Computed values

| Compound | System | Theory | Remark | Result |
|---|---|---|---|---|
| aqueous cleavage of the Si-N bond of Si(OSi(OH)3)(OH)2-NHSiH3 (a cluster model of nitride with silica on it) by HF with H3PO4 | 3 additional explicit water molecules, 1 M preassociated etchant, associative pathway | ωB97M-V/SMD//B3LYP-D4 | this method missed its lab check; ωB97M-V's Si-N barriers are far below those from measured etch rates | gas-phase electronic part of the Gibbs energy barrier at 25 °C -100.2 kJ/mol; continuum solvation part of the Gibbs energy barrier at 25 °C 39.6 kJ/mol; zero-point part of the Gibbs energy barrier at 25 °C 19.6 kJ/mol; thermal enthalpy part of the Gibbs energy barrier at 25 °C -6.2 kJ/mol; entropic (-TΔS) part of the Gibbs energy barrier at 25 °C 71.3 kJ/mol |
| aqueous Si-O scission with HF2⁻ as the etching species (SiF3-OSiF3 cluster for SiO2) | associative pathway, 3 additional explicit waters, etchant concentration 1 mol/L | ωB97M-V/SMD//B3LYP-D4 | this method missed its lab check; rough, as its top isn't a saddle | gas-phase electronic part of the Gibbs energy barrier at 25 °C -80.9 kJ/mol; continuum solvation part of the Gibbs energy barrier at 25 °C 43.6 kJ/mol; zero-point part of the Gibbs energy barrier at 25 °C 5.2 kJ/mol; thermal enthalpy part of the Gibbs energy barrier at 25 °C 2.5 kJ/mol |
| the aqueous cleavage of the Si-Br bond of SiH(SiH3)2-Br (a cluster model of silicon after a halogen's etch) by water (helped by HF) | 3 further explicit waters, etchant at 1 mol/L, associative path | ωB97M-V/SMD//B3LYP-D4 | this method missed its lab check; counts from a minimum that may not be reached; rough, as its top isn't a saddle | gas-phase electronic part of the Gibbs energy barrier at 25 °C -44.5 kJ/mol; continuum solvation part of the Gibbs energy barrier at 25 °C 90.5 kJ/mol; zero-point part of the Gibbs energy barrier at 25 °C -6.3 kJ/mol; thermal enthalpy part of the Gibbs energy barrier at 25 °C -0.6 kJ/mol; entropic (-TΔS) part of the Gibbs energy barrier at 25 °C -1.0 kJ/mol |
| aqueous-phase hydrolysis of the In-As linkage by H3O⁺ in the InCl2(H2O)-AsH2 cluster representing InAs | extra explicit H2O: 3, etchant: 1 mol/L, reaction type: hydrolysis | ωB97M-V/SMD//B3LYP-D4 | this method missed its lab check; the metal has fewer neighbors than in many solids, so may react far more easily than its film; the metal may hold too few waters; ωB97M-V's barriers on metals are below measured ones | gas-phase electronic part of the Gibbs energy barrier at 25 °C -4.3 kJ/mol; continuum solvation part of the Gibbs energy barrier at 25 °C 18.2 kJ/mol; zero-point part of the Gibbs energy barrier at 25 °C -1.1 kJ/mol; thermal enthalpy part of the Gibbs energy barrier at 25 °C -3.0 kJ/mol |
| the aqueous cleavage of the P-O bond of PH(O)(OCH2CH3)-OCH2CH3 by acid hydrolysis with H3O⁺ | 3 further explicit waters, etchant at 1 mol/L, associative path | ωB97M-V/SMD//B3LYP-D4 | this method missed its lab check; probably too high, as the hydronium must stay beside the bond | gas-phase electronic part of the Gibbs energy barrier at 25 °C -34.9 kJ/mol; continuum solvation part of the Gibbs energy barrier at 25 °C 78.1 kJ/mol; zero-point part of the Gibbs energy barrier at 25 °C 13.5 kJ/mol; thermal enthalpy part of the Gibbs energy barrier at 25 °C -3.7 kJ/mol; entropic (-TΔS) part of the Gibbs energy barrier at 25 °C 63.1 kJ/mol |
| the aqueous cleavage of the Ge-O bond of Ge(GeH3)(OH)2-OGeH3 (a cluster model of germanium's native oxide) by H3PO4 | 3 further explicit waters, etchant at 1 mol/L, associative path | ωB97M-V/SMD//B3LYP-D4 | this method missed its lab check | gas-phase electronic part of the Gibbs energy barrier at 25 °C -66.6 kJ/mol; continuum solvation part of the Gibbs energy barrier at 25 °C 46.2 kJ/mol; zero-point part of the Gibbs energy barrier at 25 °C 4.5 kJ/mol; thermal enthalpy part of the Gibbs energy barrier at 25 °C -4.4 kJ/mol; entropic (-TΔS) part of the Gibbs energy barrier at 25 °C 67.9 kJ/mol |
| the aqueous oxidation of the Ge-Ge bond of Ge(GeH3)3-GeH3 (a cluster model of germanium) by H2O2 with NH3 | 3 further explicit waters, etchant at 1 mol/L, its parts already together, one-step oxidation | ωB97M-V/SMD//B3LYP-D4 | this method missed its lab check; probably too high, as this functional overestimates saddles with a long O-O bond; ωB97M-V's barriers for Ge and SiGe are far above those from measured etch rates | gas-phase electronic part of the Gibbs energy barrier at 25 °C 106.8 kJ/mol; continuum solvation part of the Gibbs energy barrier at 25 °C -30.5 kJ/mol; zero-point part of the Gibbs energy barrier at 25 °C 4.8 kJ/mol; thermal enthalpy part of the Gibbs energy barrier at 25 °C 0.4 kJ/mol; entropic (-TΔS) part of the Gibbs energy barrier at 25 °C 58.6 kJ/mol |
| aqueous In-As scission with OH⁻ as the etching species (In(OH)2(H2O)-AsH2 cluster for InAs) | no added explicit water, 1 mol L⁻¹ etchant, hydrolytic cleavage path | ωB97M-V/SMD//B3LYP-D4 | this method missed its lab check; the metal has fewer neighbors than in many solids, so may react far more easily than its film; the metal may hold too few waters; with so few waters the barrier may be far off; ωB97M-V's barriers on metals are below measured ones | gas-phase electronic part of the Gibbs energy barrier at 25 °C 90.2 kJ/mol; continuum solvation part of the Gibbs energy barrier at 25 °C 20.6 kJ/mol; zero-point part of the Gibbs energy barrier at 25 °C -5.9 kJ/mol; thermal enthalpy part of the Gibbs energy barrier at 25 °C -0.8 kJ/mol; entropic (-TΔS) part of the Gibbs energy barrier at 25 °C 0.7 kJ/mol |
| the aqueous cleavage of the Nb-N bond of NbO(OH)2-NHNbO(OH)2 (a cluster model of the oxidised surface of a nitride of Nb) by acid hydrolysis with H3O⁺ | 3 further explicit waters, etchant at 1 mol/L, hydrolysis | ωB97M-V/SMD//B3LYP-D4 | this method missed its lab check; the metal has fewer neighbors than in many solids, so may react far more easily than its film; the metal may hold too few waters; ωB97M-V's barriers on metals are below measured ones; forms with a further bridge, which can be much lower, were left out | gas-phase electronic part of the Gibbs energy barrier at 25 °C 4.3 kJ/mol; continuum solvation part of the Gibbs energy barrier at 25 °C 35.6 kJ/mol; zero-point part of the Gibbs energy barrier at 25 °C -11.1 kJ/mol; thermal enthalpy part of the Gibbs energy barrier at 25 °C 2.4 kJ/mol; entropic (-TΔS) part of the Gibbs energy barrier at 25 °C -6.8 kJ/mol |
| aqueous-phase hydrolysis of the W-O linkage by H3O⁺ in the WO2(OH)-OWO2OH cluster representing WO3 | extra explicit H2O: 2, etchant: 1 mol/L, reaction type: hydrolysis | ωB97M-V/SMD//B3LYP-D4 | this method missed its lab check; rough, as its top isn't a saddle; the metal has fewer neighbors than in many solids, so may react far more easily than its film; the metal may hold too few waters; ωB97M-V's barriers on metals are below measured ones; forms with a further bridge, which can be much lower, were left out | gas-phase electronic part of the Gibbs energy barrier at 25 °C 47.9 kJ/mol; continuum solvation part of the Gibbs energy barrier at 25 °C -12.8 kJ/mol; zero-point part of the Gibbs energy barrier at 25 °C -4.5 kJ/mol; thermal enthalpy part of the Gibbs energy barrier at 25 °C 1.7 kJ/mol; entropic (-TΔS) part of the Gibbs energy barrier at 25 °C -5.3 kJ/mol |
| oxidation in aqueous solution of the Si-Si bond in SiH-Si at a corner atom of a ten-silicon-atom cage capped with H, mimicking a (111) face, by ClO⁻ ions | 3 extra explicit H2O, [etchant] = 1 M, multistep oxidation pathway | ωB97M-V/SMD//B3LYP-D4 | this method missed its lab check; only the oxidant's O transfer was searched, and its Cl transfer may be much faster | gas-phase electronic part of the Gibbs energy barrier at 25 °C -78.8 kJ/mol; continuum solvation part of the Gibbs energy barrier at 25 °C 75.2 kJ/mol; zero-point part of the Gibbs energy barrier at 25 °C 8.3 kJ/mol; thermal enthalpy part of the Gibbs energy barrier at 25 °C -0.2 kJ/mol; entropic (-TΔS) part of the Gibbs energy barrier at 25 °C 56.6 kJ/mol |
| attack of HF in water that breaks the Si-Si bond of Si(OH)3-Si(SiH3)(GeH3)2 (a model cluster for SiGe) | associative pathway, 3 additional explicit waters, etchant concentration 1 mol/L | ωB97M-V/SMD//B3LYP-D4 | this method missed its lab check | gas-phase electronic part of the Gibbs energy barrier at 25 °C 6.3 kJ/mol; continuum solvation part of the Gibbs energy barrier at 25 °C -18.0 kJ/mol; zero-point part of the Gibbs energy barrier at 25 °C 11.8 kJ/mol; thermal enthalpy part of the Gibbs energy barrier at 25 °C -2.4 kJ/mol; entropic (-TΔS) part of the Gibbs energy barrier at 25 °C 56.8 kJ/mol |
| the aqueous cleavage of the Si-Si bond of SiF3-Si(SiH3)2GeH3 (a cluster model of SiGe) by F⁻ | 3 further explicit waters, etchant at 1 mol/L, associative path | ωB97M-V/SMD//B3LYP-D4 | this method missed its lab check; the vibrations don't confirm a saddle | gas-phase electronic part of the Gibbs energy barrier at 25 °C 47.3 kJ/mol; continuum solvation part of the Gibbs energy barrier at 25 °C -10.5 kJ/mol; zero-point part of the Gibbs energy barrier at 25 °C 0.3 kJ/mol; thermal enthalpy part of the Gibbs energy barrier at 25 °C -6.1 kJ/mol; entropic (-TΔS) part of the Gibbs energy barrier at 25 °C 10.1 kJ/mol |
| aqueous oxidation of the Si-H bond of Si-H on the dimer of a nine-atom cage cut from Si(100) and capped with H (a cluster model of silicon) by H2SO5 | microsolvated by 3 additional waters, 1 M etchant with its components preassociated, oxidation in a single step | ωB97M-V/SMD//B3LYP-D4 | this method missed its lab check; B3LYP-D4 and ωB97M-V disagree, so the saddle may be misplaced; probably too high, as this functional overestimates saddles with a long O-O bond | gas-phase electronic part of the Gibbs energy barrier at 25 °C 100.4 kJ/mol; continuum solvation part of the Gibbs energy barrier at 25 °C -2.8 kJ/mol; zero-point part of the Gibbs energy barrier at 25 °C -10.3 kJ/mol; thermal enthalpy part of the Gibbs energy barrier at 25 °C 4.0 kJ/mol; entropic (-TΔS) part of the Gibbs energy barrier at 25 °C 46.9 kJ/mol |
| wet-chemical oxidation of the silicon–germanium bond in Si(OH)F2–GeH3 (SiGe cluster model) by aqueous peracetic acid | 3 extra explicit H2O, [etchant] = 1 M, multistep oxidation pathway | ωB97M-V/SMD//B3LYP-D4 | this method missed its lab check; ωB97M-V's barriers for Ge and SiGe are far above those from measured etch rates | gas-phase electronic part of the Gibbs energy barrier at 25 °C 12.4 kJ/mol; continuum solvation part of the Gibbs energy barrier at 25 °C -14.6 kJ/mol; zero-point part of the Gibbs energy barrier at 25 °C 6.8 kJ/mol; thermal enthalpy part of the Gibbs energy barrier at 25 °C -2.8 kJ/mol; entropic (-TΔS) part of the Gibbs energy barrier at 25 °C 61.2 kJ/mol |
| the aqueous cleavage of the Si-N bond of Si(NH2)F2-N(SiH3)2 (a cluster model of silicon nitride) by HF with HCl | 3 further explicit waters, etchant at 1 mol/L, its parts already together, associative path | ωB97M-V/SMD//B3LYP-D4 | this method missed its lab check; a structure keeps a stray imaginary mode; probably overstates the barrier, as another protonated group would leave first; ωB97M-V's Si-N barriers are far below those from measured etch rates | gas-phase electronic part of the Gibbs energy barrier at 25 °C 78.7 kJ/mol; continuum solvation part of the Gibbs energy barrier at 25 °C -33.2 kJ/mol; zero-point part of the Gibbs energy barrier at 25 °C -7.2 kJ/mol; thermal enthalpy part of the Gibbs energy barrier at 25 °C 0.5 kJ/mol; entropic (-TΔS) part of the Gibbs energy barrier at 25 °C -4.3 kJ/mol |
| aqueous oxidation of the Ge-Ge bond of Ge(OH)2-Ge on an edge of a ten-atom cage cut from germanium and capped with H, as on a (100) face (a cluster model of germanium) by peracetic acid | 3 extra explicit H2O, [etchant] = 1 M, multistep oxidation pathway | ωB97M-V/SMD//B3LYP-D4 | this method missed its lab check; B3LYP-D4 and ωB97M-V disagree, so the saddle may be misplaced; probably too high, as this functional overestimates saddles with a long O-O bond; ωB97M-V's barriers for Ge and SiGe are far above those from measured etch rates | gas-phase electronic part of the Gibbs energy barrier at 25 °C 28.7 kJ/mol; continuum solvation part of the Gibbs energy barrier at 25 °C 0.4 kJ/mol; zero-point part of the Gibbs energy barrier at 25 °C 8.5 kJ/mol; thermal enthalpy part of the Gibbs energy barrier at 25 °C -1.4 kJ/mol; entropic (-TΔS) part of the Gibbs energy barrier at 25 °C 62.1 kJ/mol |
| neutral aqueous hydrolysis of Si(GeH3)(OH)2–GeH3 (a cluster mimicking SiGe) at the Si–Ge bond | 1 extra explicit H2O, pure water with no added etchant, direct, adduct-free | ωB97M-V/SMD//B3LYP-D4 | this method missed its lab check; ωB97M-V's barriers for Ge and SiGe are far above those from measured etch rates | gas-phase electronic part of the Gibbs energy barrier at 25 °C 126.0 kJ/mol; continuum solvation part of the Gibbs energy barrier at 25 °C -72.6 kJ/mol; zero-point part of the Gibbs energy barrier at 25 °C -2.6 kJ/mol; thermal enthalpy part of the Gibbs energy barrier at 25 °C -2.3 kJ/mol; entropic (-TΔS) part of the Gibbs energy barrier at 25 °C 38.9 kJ/mol |
| Si–O scission (cluster: Si(CH3)(OH)2-OSiH3, model for: low-k SiCOH, etchant: aq. H3PO4 with H3O⁺) | 3 additional explicit water molecules, 1 M preassociated etchant, associative pathway | ωB97M-V/SMD//B3LYP-D4 | this method missed its lab check | gas-phase electronic part of the Gibbs energy barrier at 25 °C 16.3 kJ/mol; continuum solvation part of the Gibbs energy barrier at 25 °C -8.4 kJ/mol; zero-point part of the Gibbs energy barrier at 25 °C 13.2 kJ/mol; thermal enthalpy part of the Gibbs energy barrier at 25 °C -5.1 kJ/mol |
| the aqueous oxidation of the Si-Si bond of Si(OH)F-Si on an edge of a ten-atom cage cut from silicon and capped with H, as on a (100) face (a cluster model of silicon) by H2O2 with HF | 3 further explicit waters, etchant at 1 mol/L, its parts already together, multistep oxidation | ωB97M-V/SMD//B3LYP-D4 | this method missed its lab check | gas-phase electronic part of the Gibbs energy barrier at 25 °C -2.3 kJ/mol; continuum solvation part of the Gibbs energy barrier at 25 °C 9.8 kJ/mol; zero-point part of the Gibbs energy barrier at 25 °C -1.0 kJ/mol; thermal enthalpy part of the Gibbs energy barrier at 25 °C -1.3 kJ/mol; entropic (-TΔS) part of the Gibbs energy barrier at 25 °C 58.1 kJ/mol |
| the aqueous cleavage of the Ge-Si bond of Ge(SiH3)(OH)F-SiH3 (a cluster model of SiGe) by HF2⁻ | 3 further explicit waters, etchant at 1 mol/L, associative path | ωB97M-V/SMD//B3LYP-D4 | this method missed its lab check; ωB97M-V's barriers for Ge and SiGe are far above those from measured etch rates | gas-phase electronic part of the Gibbs energy barrier at 25 °C 30.0 kJ/mol; continuum solvation part of the Gibbs energy barrier at 25 °C 70.6 kJ/mol; zero-point part of the Gibbs energy barrier at 25 °C -9.7 kJ/mol; thermal enthalpy part of the Gibbs energy barrier at 25 °C 0.7 kJ/mol; entropic (-TΔS) part of the Gibbs energy barrier at 25 °C 51.8 kJ/mol |
| cleavage of the Al–O bond by HF in water for the Al(OH)F(H2O)-OAl(OH)2(H2O) cluster model of Al2O3 | microsolvated by 3 extra waters, 1 mol/L etchant, metal binds the entering ligand first | ωB97M-V/SMD//B3LYP-D4 | this method missed its lab check; the metal has fewer neighbors than in many solids, so may react far more easily than its film; the metal may hold too few waters; ωB97M-V's barriers on metals are below measured ones; forms with a further bridge, which can be much lower, were left out | gas-phase electronic part of the Gibbs energy barrier at 25 °C 37.5 kJ/mol; continuum solvation part of the Gibbs energy barrier at 25 °C 9.4 kJ/mol; zero-point part of the Gibbs energy barrier at 25 °C -0.4 kJ/mol; thermal enthalpy part of the Gibbs energy barrier at 25 °C -3.2 kJ/mol; entropic (-TΔS) part of the Gibbs energy barrier at 25 °C 6.5 kJ/mol |
| the aqueous cleavage of the Ti-O bond of TiF3-OTi(OH)3 (a cluster model of TiO2) by HF | 3 further explicit waters, etchant at 1 mol/L, a path on which the metal first binds the new group | ωB97M-V/SMD//B3LYP-D4 | this method missed its lab check; the metal has fewer neighbors than in many solids, so may react far more easily than its film; the metal may hold too few waters; ωB97M-V's barriers on metals are below measured ones; forms with a further bridge, which can be much lower, were left out | gas-phase electronic part of the Gibbs energy barrier at 25 °C 7.7 kJ/mol; continuum solvation part of the Gibbs energy barrier at 25 °C 47.9 kJ/mol; zero-point part of the Gibbs energy barrier at 25 °C -3.2 kJ/mol; thermal enthalpy part of the Gibbs energy barrier at 25 °C -2.8 kJ/mol; entropic (-TΔS) part of the Gibbs energy barrier at 25 °C 5.0 kJ/mol |